Computed values

Calculations on HNEtMe adsorbed on Ir(111), with a quarter layer of O in fcc hollows (2×2) (molecular adsorption, coverage 0.98 nm⁻²) with rev-vdW-DF2 yield a shortest bond from adsorbate N to surface Ir of 2.23 Å.